Calculated properties

Ge dangling bond (backed by two O and one Ge) with B in place of the Ge near the interface of GeO2 on Ge(001) (model 2), in the amorphous GeO$_2$, 1.2 Å away from interface 1 | HSE (remark: one site in one model; not checked against measurements) | passivation reaction energy (negative if exothermic) exchanging atoms with α-rhombohedral B and Ge (Fermi level at mid-gap of Ge) -2.12 eV